DFT results

According to r2SCAN meta-GGA, cubic MgRh₂Al (Fm-3m) has an average Bader volume per Mg atom of 4.8 Å3, an average Bader volume per Rh atom of 22.1 Å3 and an average Bader volume per Al atom of 6.2 Å3.
At the r2SCAN meta-GGA level, tetragonal YZrCu₄Si₄ (P4/mmm) shows an average Bader volume per Y atom of 14.5 Å3, an average Bader volume per Zr atom of 14.8 Å3, an average Bader volume per Cu atom of 13.4 Å3 and an average Bader volume per Si atom of 16.5 Å3.
According to r2SCAN+rVV10, monoclinic C₈H₇KO₂Se (P2₁/c) has an average Bader volume per K atom of 20.5 Å3, an average Bader volume per H atom of 6.5 Å3, an average Bader volume per C atom of 10.0 Å3, an average Bader volume per O atom of 15.7 Å3 and an average Bader volume per Se atom of 37.1 Å3.
According to r2SCAN+rVV10, monoclinic K₃YBi₂Se₆ (C2/m) has an average Bader volume per K atom of 21.4 Å3, an average Bader volume per Y atom of 15.5 Å3, an average Bader volume per Bi atom of 23.7 Å3 and an average Bader volume per Se atom of 37.8 Å3.
At the r2SCAN meta-GGA level, orthorhombic strontium pyrotantalate (Cmc2₁) shows an average Bader volume per Sr atom of 16.7 Å3, an average Bader volume per Ta atom of 9.1 Å3 and an average Bader volume per O atom of 14.6 Å3.
At the r2SCAN meta-GGA level, tetragonal Np₂Pd₂In (P4/mbm) shows an average Bader volume per Np atom of 22.2 Å3, an average Bader volume per Pd atom of 22.5 Å3 and an average Bader volume per In atom of 26.1 Å3.
According to r2SCAN meta-GGA, triclinic Eu₂Mo₄O₁₅ (P-1) has an average Bader volume per Eu atom of 14.9 Å3, an average Bader volume per Mo atom of 10.5 Å3 and an average Bader volume per O atom of 16.2 Å3.
At the r2SCAN meta-GGA level, trigonal ZrPd₃Zn₂ (P-3m1) shows an average Bader volume per Zr atom of 12.8 Å3, an average Bader volume per Pd atom of 18.5 Å3 and an average Bader volume per Zn atom of 12.4 Å3.
According to r2SCAN+rVV10, Ga2ZrI4Br2 (C2/m) has an average Bader volume per Ga atom of 28.8 Å3, an average Bader volume per Zr atom of 13.7 Å3, an average Bader volume per I atom of 45.8 Å3 and an average Bader volume per Br atom of 37.9 Å3.
According to r2SCAN meta-GGA, orthorhombic Sr₄RhCu₃ (Pmm2) has an average Bader volume per Sr atom of 22.9 Å3, an average Bader volume per Rh atom of 35.5 Å3 and an average Bader volume per Cu atom of 31.0 Å3.
At the r2SCAN meta-GGA level, Rh5PdZn6 (Cmmm) shows an average Bader volume per Rh atom of 16.3 Å3, an average Bader volume per Pd atom of 16.1 Å3 and an average Bader volume per Zn atom of 10.5 Å3.
At the r2SCAN meta-GGA level, orthorhombic HfCr₆Ga₆ (Imm2) shows an average Bader volume per Hf atom of 16.0 Å3, an average Bader volume per Cr atom of 12.8 Å3 and an average Bader volume per Ga atom of 18.1 Å3.